{"formula": "La8AgZn2", "sg": "C2/m", "xc": "r2SCAN", "resistivity times mean free path along worst axis [×10⁻¹⁶ Ω m²]": 31.8}
{"formula": "NiSc2SnO6", "sg": "R3", "xc": "r²SCAN+U", "energy of formation [eV/atom]": -2.8}